First-principles data

1. La5Sn2N2 in P4/mmm: r2SCAN+rVV10 Re ε_r at 633 nm wavelength 9.8, imaginary relative permittivity (2nk) at 633 nm 14
2. Al1 Pd1 Si1 in #216: r2SCAN Re ε_r at 633 nm wavelength -2.9, imaginary relative permittivity (2nk) at 633 nm 3.1
3. Pt4 Sr1 Zn8 in #139: r2SCAN Re ε_r at 633 nm wavelength -12, imaginary relative permittivity (2nk) at 633 nm 8.7
4. ZrTa4Ru5 in P4/mmm: r2SCAN Re ε_r at 633 nm wavelength 11, imaginary relative permittivity (2nk) at 633 nm 22